Ca2CoRu3B4 in C2 by r2SCAN => calculated density 5.82 g/cm³, energy relative to competing phases 21 meV/atom, energy of cohesion 5.62 eV per atom, N(EF) 0.50 per eV per atom
SiTeS in C2/m, (001) surface by r2SCAN => surface energy γ 0.04 J m-2
Ba3Ni2O6 in I4/mmm by r2SCAN => shear modulus of elasticity 51 GPa, Young's modulus 131 GPa
AsSeI in P21/c by r²SCAN+rVV10 => formation enthalpy -0.18 eV per atom
Li2HgSnSe4 in I-42m, (101) surface by r²SCAN+rVV10 => ionisation energy 5.39 eV
α-elemental boron by HSE06 => calculated energy gap 2.07 eV [observed: B (β-B, R-3m): band gap 1.5 eV]
Ca3Ni7B2 in R-3m by isotropic Eliashberg theory in r²SCAN => superconducting critical temperature Tc (isotropic Migdal–Eliashberg, r2SCAN) 0.0 K
SrCaSn in Pnma, (100) surface by r2SCAN => surface energy γ 0.64 J m-2